Calculated properties

According to r²SCAN+rVV10, the Ru/o-Hf0.5Zr0.5O2/Ru stack in short circuit ((111)-oriented Pca2_1 film, (0001)-oriented metal) (6 cation planes thick, ordered alloy, hcp Ru strained to fit the film, abrupt single-domain model, polarization counted from cubic fluorite, with 1/2 H added for each outermost cation at its top interface, polarized away from the top interface, at the interface that the polarization points away from) (remark: not checked against measurements) has an areal density of contacts from the film's Hf to the electrode's Ru of 15.5 per nm², a shortest length of contacts from the film's Hf to the electrode's Ru of 3.08 Å, a mean length of contacts from the film's Hf to the electrode's Ru of 3.49 Å, an areal density of contacts from the film's Zr to the electrode's Ru of 11.0 per nm², a shortest length of contacts from the film's Zr to the electrode's Ru of 3.17 Å and a mean length of contacts from the film's Zr to the electrode's Ru of 3.45 Å.